Task: estimate the r2SCAN+D3(BJ) result for the InBiO$_{2}$(10$\bar{1}$0) surface (P6$_{3}$/mmc) (8.7 Å thick film) (remark: doubtful: it includes the strain energy of another functional's geometry).
Answer: surface energy γ 0.9 J m⁻²

Task: estimate the HSE06 result for the PdAu$_{2}$Sn$_{4}$(110) surface (C2/m) (3.9 Å thick film).
Answer: work function Φ 4.4 eV

Task: estimate the SevenNet-l3i5 (machine-learned potential) result for the point defect O$_\text{i}^{0}$ in SrRh$_{2}$O$_{6}$ (P$\bar{3}$1m) (pure-element reservoirs, 27-atom supercell).
Answer: energy of formation 0.7 eV

Q: What does HSE06 give for the point defect O$_\text{N}$ in Ba$_{4}$N$_{2}$F (R$\bar{3}$m) (sublattice concentration 1/8)?
A: The ΔE$_{sub}$ is -3.5 eV.

Task: estimate the r2SCAN result for the point defect Rh$_\text{Ru}$ in TaRuNi$_{4}$ (F$\bar{4}$3m) (sublattice concentration 1/4).
Answer: DOS within ~0.4 eV of E$_{F}$ 1.017 states/eV per atom, spin polarization near the Fermi level -22.87 %, total spin magnetic moment of the cell 6.595 μB and largest local magnetic moment (spin contribution) 0.590 μB

Task: estimate the r2SCAN result for the point defect As$_\text{Sn}$ in Y$_{2}$ZnSn (P$\bar{1}$) (sublattice concentration 1/8).
Answer: a 4.193 Å, cell parameter along the b axis 5.968 Å, unit cell dimension c 8.578 Å, doped-site bond distance d$_{avg}$, averaged over the 2 nearest neighbours 2.706 Å and volume change per atom -1.471 %

Task: estimate the r2SCAN result for PtAs (P$\bar{3}$m1).
Answer: DOS within ~0.4 eV of E$_{F}$ 0.390 states/eV per atom

Task: estimate the HSEsol result for the (110) surface of Sr2Pd2Zn3 (C2/m) (11.4 Å film).
Answer: work function Φ 2.7 eV

Q: What does BEEF-vdW give for the Zr$_{2}$FeSi$_{2}$(100) surface (P4/mbm) (12.3 Å thick film) (remark: doubtful: it includes the strain energy of another functional's geometry)?
A: The surface energy γ is 2.2 J m⁻².

Task: estimate the PET-MAD-S 1.6+D3(BJ) (machine-learned potential) result for a sheet of ScSeCl (Pmmn) (1 layer).
Answer: cleavage energy E$_{cl}$ 0.3 J m⁻²

Task: estimate the LDA result for ScRu$_{2}$Bi (Fm$\bar{3}$m).
Answer: DOS within ~0.2 eV of E$_{F}$ 0.170 states/eV per atom

Q: What does LDA give for CsHS$_{2}$O$_{7}$ (P$\bar{1}$) (remark: doubtful: it includes the strain energy of another functional's geometry)?
A: The formation energy per atom is -1.7 eV atom⁻¹.

Q: What does HSE06 give for ZnPbF$_{6}$ (R$\bar{3}$)?
A: The formation energy per atom is -2.2 eV atom⁻¹.

Task: estimate the PBEsol result for the point defect V$_\text{Sn}^{0}$ (10-fold site) in AgSn$_{5}$ (Fmmm) (24-atom supercell).
Answer: DOS within ~0.4 eV of E$_{F}$ 0.483 states/eV per atom

Q: What does r2SCAN give for NbMoGe4 (C2/m)?
A: The DOS within ~0.2 eV of E$_{F}$ is 0.294 states/eV per atom.

Task: estimate the r2SCAN+SOC result for the point defect La$_\text{Y}$ (14-fold site) in Y$_{6}$AuAg$_{5}$ (P2/m) (sublattice concentration 1/12) (remark: doubtful: it includes the strain energy of another functional's geometry).
Answer: ΔE$_{sub}$ 0.3 eV

Q: What does BEEF-vdW give for the point defect Hf$_\text{La}$ in La$_{2}$Ru$_{3}$Ni (R$\bar{3}$m) (sublattice concentration 1/8)?
A: The DOS within ~0.4 eV of E$_{F}$ is 0.958 states/eV per atom.

Task: estimate the vdW-DF-cx result for a sheet of Bi$_{2}$In$_{2}$Sb$_{2}$Te$_{9}$.
Answer: VBM depth below vacuum 5.1 eV

Task: estimate the PBEsol result for the Ca$_{2}$V$_{2}$O$_{7}$(110) surface (C2/m) (5.6 Å thick film).
Answer: EA 3.7 eV

Task: estimate the HSE12s result for the KGdTe$_{4}$(100) surface (P4/nbm) (6.7 Å thick film).
Answer: total magnetic moment per atom 1.2 Bohr magnetons per atom

Q: What does PBEsol+D3(BJ) give for LiCaGaF6 (P312)?
A: The conduction-band effective mass is 0.61 m_0.

Q: What does r2SCAN give for MoGeSi (P4/mmm)?
A: The DOS within ~0.2 eV of E$_{F}$ is 0.102 states/eV per atom.

Q: What does PBEsol give for YPSe (P2$_{1}$/m)?
A: The a is 3.820 Å, the cell parameter along the b axis is 3.730 Å, the unit cell dimension c is 8.569 Å, the mass per unit volume is 5.411 g/cc, the average distance from each atom to its closest neighbor is 2.668 Å and the mean interatomic distance between selenium and its 5 nearest neighbouring atoms is 2.870 Å.

Task: estimate the PBEsol result for a (001) film of Y$_{4}$Ga$_{2}$N (around 15 Å in thickness, indices relative to the ordered structure's axes, outermost Y exchanged for Sc).
Answer: average distance from each atom to its closest neighbor 2.480 Å, out-of-plane distance between the outermost atoms 11.73 Å and distance from a substituent to the closest unsubstituted atom of the slab 2.096 Å

Q: What does SCAN+rVV10 give for a sheet of Ta$_{2}$Te$_{3}$ (P2$_{1}$/m) (N = 2 layers)?
A: The DOS within ~0.2 eV of E$_{F}$ is 0.322 states/eV per atom.

Q: What does optB86b-vdW give for the Sc$_{2}$PdCuAl$_{4}$(110) surface (Amm2) (8.8 Å thick film)?
A: The work function Φ is 4.4 eV.

Q: What does SG4 give for the point defect V$_\text{Sb}^{0}$ in SrPdSb (I4$_{1}$md) (30-atom supercell)?
A: The DOS within ~0.4 eV of E$_{F}$ is 0.478 states/eV per atom.

Q: What does r2SCAN give for the point defect Au$_\text{i}^{0}$ in Ba$_{2}$Au$_{3}$Sn$_{4}$As (P$\bar{4}$m2) (pure-element reservoirs, 30-atom supercell)?
A: The energy of formation is 0.5 eV.

Task: estimate the HSE06 result for In$_{4}$SbSe$_{3}$ (I4/mmm) (remark: doubtful: it includes the strain energy of another functional's geometry).
Answer: formation energy per atom -0.4 eV atom⁻¹

Q: What does HSE06+D3(BJ) give for the point defect S$_\text{Te}$ (site 4 of 4) in In$_{5}$Ga$_{3}$Te$_{4}$Se$_{4}$ (Pm) (sublattice concentration 1/8)?
A: The calculated E$_{LUMO}$ − E$_{HOMO}$ is 1.010 eV.

Q: What does PBEsol give for In$_{3}$Al$_{2}$PAs$_{4}$ (Imm2)?
A: The directionally averaged hole effective mass (harmonic mean) is 0.109 m_0, the G$_{H}$ is 31.96 GPa, the VRH-averaged elastic modulus E is 82.27 GPa, the Voigt-Reuss-Hill Poisson ratio ν$_{VRH}$ is 0.287 and the Vickers hardness predicted by an empirical model is 4.827 GPa.

Q: What does HSE06 give for Sr2SiF8 (C2/m)?
A: The atomic volume is 14 Å³ per atom.